Compound & Space group & Theory & Remark & Average κL at 300 K [W/m·K] & 300 K lattice thermal conductivity (LTC) transverse to the c axis [W/m·K] & κL along the c axis at 300 K [W/m·K] & Mean κ_lat of the monoisotopic crystal at T = 300 K [W/m·K] \\
\hline
GaAl4P4Sb & R3m & PBEsol & doubtful: two programs disagree under PBEsol & 22.15 & 28.52 & 9.418 & 22.43 \\